Computed values

| formula | space group | functional | remark | energy of mixing ΔE_mix (reference states: BaPdMnGa and BaPtMnGa, both in space group R3m) [meV per atom] |
|---|---|---|---|---|
| Ga3Mn3PtPd2Ba3 | Cm, #8 | HSE12s | doubtful: it includes the strain energy of another functional's geometry | 0.998 |